DFT results

crystal & space group & functional & result \\
\hline
HfFe4Ga & F-43m & r²SCAN & mean Bader basin volume V$_{Bader}$ of Hf 13.6 Å^3; mean Bader basin volume V$_{Bader}$ of Fe 13.1 Å^3; mean Bader basin volume V$_{Bader}$ of Ga 15.2 Å^3 \\
Ge1 Ru2 Zn2 & P4/mbm, #127 & r²SCAN & mean Bader basin volume V$_{Bader}$ of Ru 17.1 Å^3; mean Bader basin volume V$_{Bader}$ of Zn 12.7 Å^3; mean Bader basin volume V$_{Bader}$ of Ge 15.2 Å^3 \\
Ba1 Pd1 Pt1 Sb2 & I4/mmm, #139 & r²SCAN+rVV10 & mean Bader basin volume V$_{Bader}$ of Ba 25.6 Å^3; mean Bader basin volume V$_{Bader}$ of Pd 22.9 Å^3; mean Bader basin volume V$_{Bader}$ of Pt 25.3 Å^3; mean Bader basin volume V$_{Bader}$ of Sb 23.9 Å^3 \\
Ni3Ge2 & Pnma & r²SCAN & mean Bader basin volume V$_{Bader}$ of Ni 11.1 Å^3; mean Bader basin volume V$_{Bader}$ of Ge 14.5 Å^3 \\